Computed values

| Crystal | System | Theory | Remark | Lower bound on the imaginary frequency of the transition state [cm^-1] |
|---|---|---|---|---|
| a-SiO2 (4.1 F/nm²) | etch step (*O)2SiF2 + ClF3(g) → (*O)SiF3 + *OClF2 (ClF3 breaking the Si-O back bond; once the site has reacted with 1 HF), at the Si atom initially bonded to two F (1.56, 1.57 Å) and two O (1.60, 1.60 Å), 1.60 Å bond cleaved, 1.45 nm² surface cell | r2SCAN+rVV10 | one patch of a glass that a learned potential made; one site of one small amorphous model; the surface is metastable, as it has a lower form; so low a frequency is only rough | 84 |
| clean AlN(11-20) | reaction GeH4(g) → GeH3* + H* (dissociative adsorption; GeH3 goes to the N atom and H to the Al atom) at two bonded surface atoms (bare Al and bare N), 1.07 nm² cell | r2SCAN+rVV10 | so low a frequency is only rough | 111 |